Q: What does SevenNet-l3i5 (machine-learned potential) give for orthorhombic Mo₂Co₃Al (Cmmm)?
A: The V/N is 13 Å³/atom.